LuScSe8Ta2 (Cm, No. 8), -3% biaxial strain in the (010) plane
functional: PBE
average volume per atom: 26.5 A^3/atom

Se8Sn3Zr (P-3m1, No. 164), +0.75% biaxial strain in the (0001) plane
functional: LDA
average volume per atom: 24.7 A^3/atom